## DyCrO₄ [I4₁22, #98]
r2SCAN+U shifted to the HSE06 gap results
remark: 4f levels left out
calculated onset above band gap: 0.34 eV
onset of direct absorption at 10 per μm: 2.36 eV
direct absorption at 589 nm: 0.00 per μm
efficiency of an ideal solar cell 0.5 μm thick by direct absorption: 9.2 %

## Cs₄TlSbCl₁₂ [I4₁/amd, #141]
r2SCAN+rVV10 shifted to the HSE06 gap results
calculated onset above band gap: 0.38 eV
onset of direct absorption at 10 per μm: 4.09 eV
direct absorption at 589 nm: 0.19 per μm
efficiency of an ideal solar cell 0.5 μm thick by direct absorption: 14.3 %

## NaFe₂Cl₆ [C2, #5]
r2SCAN+U+rVV10 shifted to the HSE06 gap results
calculated onset above band gap: 0.82 eV
onset of direct absorption at 10 per μm: 3.30 eV
direct absorption at 589 nm: 0.55 per μm
efficiency of an ideal solar cell 0.5 μm thick by direct absorption: 9.3 %

## YBi₂O₄Br [P4/mmm, #123]
r2SCAN shifted to the HSE06 gap results
calculated onset above band gap: 0.78 eV
onset of direct absorption at 10 per μm: 4.31 eV
direct absorption at 589 nm: 0.00 per μm
efficiency of an ideal solar cell 0.5 μm thick by direct absorption: 3.1 %

## NpO₂Br₂ [I4/mmm, #139]
r2SCAN+rVV10 shifted to the HSE06 gap results
calculated onset above band gap: 0.37 eV
onset of direct absorption at 10 per μm: 2.36 eV
direct absorption at 589 nm: 0.059 per μm
efficiency of an ideal solar cell 0.5 μm thick by direct absorption: 14.6 %

## PoCl [C2/m, #12]
r2SCAN shifted to the HSE06 gap with spin–orbit coupling results
calculated onset above band gap: 0.13 eV
onset of direct absorption at 10 per μm: 1.37 eV
direct absorption at 589 nm: 28 per μm
efficiency of an ideal solar cell 0.5 μm thick by direct absorption: 27.3 %

## PbTe [P6₃/mmc, #194]
r2SCAN shifted to the HSE06 gap with spin–orbit coupling results
calculated onset above band gap: 0.14 eV
onset of direct absorption at 10 per μm: 1.33 eV
direct absorption at 589 nm: 57 per μm
efficiency of an ideal solar cell 0.5 μm thick by direct absorption: 13.2 %

## Ag₃Sc₃HfSe₈ [R3̄m, #166]
r2SCAN shifted to the HSE06 gap results
calculated onset above band gap: 0.65 eV
onset of direct absorption at 10 per μm: 2.62 eV
direct absorption at 589 nm: 0.26 per μm
efficiency of an ideal solar cell 0.5 μm thick by direct absorption: 13.1 %

## Cu₄TiTe₄ [I4̄2m, #121]
r2SCAN shifted to the HSE06 gap results
calculated onset above band gap: 0.35 eV
onset of direct absorption at 10 per μm: 1.99 eV
direct absorption at 589 nm: 19 per μm
efficiency of an ideal solar cell 0.5 μm thick by direct absorption: 19.8 %

## CsAuS₂ [P4/mbm, #127]
r2SCAN+rVV10 shifted to the HSE06 gap results
calculated onset above band gap: 0.58 eV
onset of direct absorption at 10 per μm: 2.98 eV
direct absorption at 589 nm: 0.00 per μm
efficiency of an ideal solar cell 0.5 μm thick by direct absorption: 8.4 %

## CsDyMgTe3 [Cmcm]
r2SCAN+rVV10 shifted to the HSE06 gap results
remark: 4f levels left out
calculated onset above band gap: 0.13 eV
onset of direct absorption at 10 per μm: 3.04 eV
direct absorption at 589 nm: 0.00 per μm
efficiency of an ideal solar cell 0.5 μm thick by direct absorption: 11.9 %

## Fe₂Mo₃O₈ [Cmc2₁, #36]
r2SCAN+U shifted to the HSE06 gap results
calculated onset above band gap: 0.04 eV
onset of direct absorption at 10 per μm: 2.93 eV
direct absorption at 589 nm: 3.9 per μm
efficiency of an ideal solar cell 0.5 μm thick by direct absorption: 21.1 %